Simulation summary

NiAl (CsCl structure) Σ3 (112)[1$\bar{1}$0] STGB containing Mn substituted for Ni, solute coverage 1.24 atoms/nm²; r2SCAN + Landauer transport (remark: this method missed its lab check on pure metals' clean boundaries; what a magnetic solute adds depends strongly on the functional; may not be converged); Δγ$_{GB}$ (specific resistance change from the clean GB) 0.141 fΩ m²; specific resistance (resistance × area) 0.432 fΩ m²; average probability of electron reflection 31.2 %; G/A (Landauer) 0.7212 ×10¹⁵ S/m²
C at the Σ5 (210)[001] symmetric tilt grain boundary in fcc Rh, interstitial, 6.19 solute atoms per nm²; r2SCAN + Landauer transport (remark: this method missed its lab check on pure metals' clean boundaries; may not be converged); Δγ$_{GB}$ (specific resistance change from the clean GB) 0.249 fΩ m²; specific resistance (resistance × area) 0.559 fΩ m²; average probability of electron reflection 56.8 %; G/A (Landauer) 1.018 ×10¹⁵ S/m²
B at the (11$\bar{2}$3)[1$\bar{1}$00] symmetric tilt boundary in hexagonal close-packed Ru, solute in interstitial positions, 3.63 per nm² of boundary area; r2SCAN + Landauer transport (remark: this method missed its lab check on pure metals' clean boundaries; may not be converged); Δγ$_{GB}$ (specific resistance change from the clean GB) 0.033 fΩ m²; specific resistance (resistance × area) 0.682 fΩ m²; average probability of electron reflection 54.3 %; G/A (Landauer) 0.7963 ×10¹⁵ S/m²
Ti substituting for Cu at the (211) twin boundary in θ-CuAl2, solute coverage 1.36 atoms/nm²; PBEsol + Landauer transport (remark: the same calculation in r2SCAN missed its lab check on pure metals' clean boundaries; may include another fault beside the boundary; a lower, rearranged form isn't counted; may not be converged); Δγ$_{GB}$ (specific resistance change from the clean GB) 0.143 fΩ m²; specific resistance (resistance × area) 1.01 fΩ m²; average probability of electron reflection 49.9 %; G/A (Landauer) 0.4942 ×10¹⁵ S/m²
S at the Σ27 (115)[1-10] symmetric tilt grain boundary in fcc Cu, substitutional at Cu site, 1.0 solute atoms/nm²; r2SCAN + Landauer transport (remark: this method missed its lab check on pure metals' clean boundaries; may depend on the cell's size; may not be converged; the boundary changed form in its last relaxation); Δγ$_{GB}$ (specific resistance change from the clean GB) 0.13 fΩ m²; specific resistance (resistance × area) 0.252 fΩ m²; average probability of electron reflection 22.1 %; G/A (Landauer) 0.8791 ×10¹⁵ S/m²
interstitial oxygen in the asymmetric (2 $\bar{3}$ 5)/($\bar{1}$ 0 $\bar{1}$) boundary with 104° misorientation in MnP-structured NiSi, site no. 49 of 156 in order of increasing energy from a machine-learning potential, 0.79 solutes per nm²; PBEsol + Landauer transport (remark: the same calculation in r2SCAN missed its lab check on pure metals' clean boundaries; may depend on the cell's size; may not be converged); Δγ$_{GB}$ (specific resistance change from the clean GB) 0.1 fΩ m²; specific resistance (resistance × area) 1.95 fΩ m²; mean electron reflection probability for incidence from the (2 $\bar{3}$ 5) grain 52.4 %; mean electron reflection probability for incidence from the ($\bar{1}$ 0 $\bar{1}$) grain 56.0 %; G/A (Landauer) 0.2779 ×10¹⁵ S/m²
aluminum at a Σ5 (001) twist boundary in body-centered cubic molybdenum, substitutional at Mo site, 2.01 solute atoms/nm²; LAK + Landauer transport (remark: the same calculation in r2SCAN missed its lab check on pure metals' clean boundaries; may not be converged); Δγ$_{GB}$ (specific resistance change from the clean GB) 0.1 fΩ m²; specific resistance (resistance × area) 1.28 fΩ m²; average probability of electron reflection 60.5 %; G/A (Landauer) 0.4717 ×10¹⁵ S/m²
Mo-site Mn in the (112)[1$\bar{1}$0] symmetric tilt GB of MoSi$_{2}$ (C11b), solute coverage 1.22 atoms/nm²; LDA + Landauer transport (remark: the same calculation in r2SCAN missed its lab check on pure metals' clean boundaries; the functionals differ widely on the added resistance; what a magnetic solute adds depends strongly on the functional; the functionals differ on the solute's moment; may not be converged; sensitive to the cell, as the crystal has few channels; its magnetic state is unsure); Δγ$_{GB}$ (specific resistance change from the clean GB) 1.1 fΩ m²; specific resistance (resistance × area) 14.8 fΩ m²; average probability of electron reflection 68.3 %; G/A (Landauer) 0.04602 ×10¹⁵ S/m²
tin impurity at the Σ5 (210)[001] symmetric tilt boundary in fcc iridium, substitutional at Ir site, 1.21 solute atoms/nm²; PBEsol + SOC + Landauer transport (remark: the same calculation in r2SCAN missed its lab check on pure metals' clean boundaries; may not be converged); Δγ$_{GB}$ (specific resistance change from the clean GB) 0.069 fΩ m²; specific resistance (resistance × area) 0.565 fΩ m²; average probability of electron reflection 52.5 %; G/A (Landauer) 0.9288 ×10¹⁵ S/m²
interstitial C at the Σ5 (310)[001] symmetric tilt grain boundary in CsCl-type RuAl, 3.55 solute atoms per nm²; LAK + Landauer transport (remark: the same calculation in r2SCAN missed its lab check on pure metals' clean boundaries; the solute changed the boundary's structure; may not be converged); Δγ$_{GB}$ (specific resistance change from the clean GB) -0.26 fΩ m²; specific resistance (resistance × area) 2.31 fΩ m²; average probability of electron reflection 75.0 %; G/A (Landauer) 0.3252 ×10¹⁵ S/m²
Sc substituting for Al at the Σ3 (112)[1-10] symmetric tilt grain boundary in L12 Al3Sc, solute coverage 1.22 atoms/nm²; LAK + Landauer transport (remark: the same calculation in r2SCAN missed its lab check on pure metals' clean boundaries; may not be converged); Δγ$_{GB}$ (specific resistance change from the clean GB) 0.040 fΩ m²; specific resistance (resistance × area) 1.82 fΩ m²; average probability of electron reflection 50.5 %; G/A (Landauer) 0.2780 ×10¹⁵ S/m²
B_i at the (131) twin boundary in TiSi$_{2}$ (C54), 2.74 at./nm² of solute, a < b < c; LAK + Landauer transport (remark: the same calculation in r2SCAN missed its lab check on pure metals' clean boundaries; may not be converged); Δγ$_{GB}$ (specific resistance change from the clean GB) -0.15 fΩ m²; specific resistance (resistance × area) 1.76 fΩ m²; average probability of electron reflection 52.6 %; G/A (Landauer) 0.2980 ×10¹⁵ S/m²